Calculated properties

Formula & Space group & System & Theory & Remark & Result \\
\hline
ZB GaAs & - & O$_\text{As}$–H$_\text{i}$, in its lowest form at each charge & DFT-r2SCAN & - & lowest principal value of the elastic dipole (positive if it expands the crystal) (charge +2, Fermi level at the valence band top) -0.6 eV; middle principal value of the elastic dipole (positive if it expands the crystal) (charge +2, Fermi level at the valence band top) 6.5 eV; highest principal value of the elastic dipole (positive if it expands the crystal) (charge +2, Fermi level at the valence band top) 7.5 eV \\
BuOH adsorbed on bare θ-TaN(0001), ending in Ta & - & coverage 1.12 per nm², reacted: split into C4H9O (on Ta) and H (on Ta), 1 O-H bond opened & r2SCAN+rVV10 & this method missed its lab check; the surface is metastable, as it has a lower form; other products may be lower & reactive adsorption energy from the gas (negative if exothermic) -4.11 eV \\
gas-phase dissociation ZnH(vinyl) → Zn(vinyl) + H & - & - & r2SCAN-D4//ωB97X-D3(BJ) & not checked against measurements & bond dissociation energy at 0 K 3.33 eV \\
gas-phase reaction CH3CHNCH3 → CH3CHNCH2 + H & - & - & optB88-vdW//PBE0-D3(BJ) & not checked against measurements & reaction enthalpy at 298 K 356.5 kJ/mol \\
InGaZnO$_4$ & P2/m & N$_\text{O}$–Si$_\text{Ga}$, Ga and Zn ordered in rows, charge +2, C1 symmetry, local vibrational mode: the 2nd highest of 3 & DFT-r2SCAN & its lab check passed, but had no case like this & harmonic wavenumber 889 cm-1; harmonic wavenumber (³⁰Si in place of ²⁸Si at the defect's Si) 877 cm-1; harmonic wavenumber (¹⁵N in place of ¹⁴N at the defect's N) 886 cm-1 \\
gaseous nPrSH & - & name: 1-propanethiol & ωB97X-D3(BJ) & - & C-H bond length 1.094 Å; C-C bond length 1.525 Å; C-S bond length 1.814 Å; S-H bond length 1.339 Å \\
Ru(CH$_3$)(CO)$_2$ adsorbed on the Ru(0001) surface & - & - & RPBE//rev-vdW-DF2 & the same calculation in rev-vdW-DF2 missed its lab check & formation energy (against Ru(s), CH4(g), H2O(g) and H2(g)) 4.51 eV \\
amorphous Si3N4 with 4.3 NH2 and 4.3 NH per nm² & - & reaction [C4H11N]* + HfCl4 → [C4H11N]·HfCl4* at a full inhibitor layer of butylamine (bound by BuNH2 → C4H11N*; 1.7 per nm²), 1.16 nm² cell & rev-vdW-DF2//r2SCAN+rVV10 & not checked against measurements; its edge-sharing tetrahedra may be unusually reactive; one patch of a glass that a learned potential made; the reference layer relaxed to a lower form; the slab has a lower form & reaction energy (from the separated reactants to the adsorbed products) -1.34 eV \\